With HISS, we obtain for the alpha-TeO2(101) surface (P41212, tetragonal) (t_film = 4.1 Å) (remark: doubtful: it includes the strain energy of another functional's geometry) a surface energy of 0.22 J/m².
With DFT-HSE06, we obtain for the orthorhombic ScTa2Ru(010) surface (Immm, orthorhombic) (t_film = 9.0 Å) (remark: doubtful: it includes the strain energy of another functional's geometry) a surface energy of 2.22 J/m².